r²SCAN gives Ba2SrCaAg (space group P4/mmm) a resistivity times mean free path, ρλ (along c) of 39.10 10⁻¹⁶ Ω m².
PBEsol gives trigonal NbSi₂C₃ (space group P3m1, #156) a resistivity times mean free path, ρλ (along c) of 16.42 10⁻¹⁶ Ω m².
r²SCAN predicts that Ir3Li (space group P4/mmm) (on the lattice of Ir3Zn) has a resistivity times mean free path, ρλ (along c) of 9.442 10⁻¹⁶ Ω m².
r²SCAN predicts that tetragonal ZrTa₃Ge₂ (space group I4mm, #107) has a resistivity times mean free path, ρλ (along c) of 43.51 10⁻¹⁶ Ω m².
r²SCAN predicts that trigonal GaAlNAs (space group P3m1, #156) has a resistivity times mean free path, ρλ (along c) of 105.6 10⁻¹⁶ Ω m².
PBEsol predicts that SrZn2MgGa (space group I4mm) has a resistivity times mean free path, ρλ (along c) of 13.87 10⁻¹⁶ Ω m².
r²SCAN gives Sc2S (space group P4/nmm) a resistivity times mean free path, ρλ (along c) of 21.23 10⁻¹⁶ Ω m².
r²SCAN predicts that tetragonal YNi₂GeP (space group I4mm, #107) has a resistivity times mean free path, ρλ (along c) of 9.106 10⁻¹⁶ Ω m².
r²SCAN gives tetragonal CaGe₂Zn₂ (space group I4/mmm, #139) a resistivity times mean free path, ρλ (along c) of 27.52 10⁻¹⁶ Ω m².
r²SCAN predicts that trigonal Cd₃Sb₂ (space group P3̄m1, #164) (in the In₃Sb₂ lattice) has a resistivity times mean free path, ρλ (along c) of 35.73 10⁻¹⁶ Ω m².
PBEsol gives CuAl2-type Ta₂Ni a resistivity times mean free path, ρλ (along c) of 8.301 10⁻¹⁶ Ω m².
r²SCAN gives tetragonal LaAgSi (space group I4̄m2, #119) (remark: doubtful) a resistivity times mean free path, ρλ (along c) of 51.01 10⁻¹⁶ Ω m².